Calculations on AlGaPSb (space group Pmm2) with MACE-MPA-0 (machine-learned potential) yield a Debye temperature from elastic wave velocities of 321.6 K.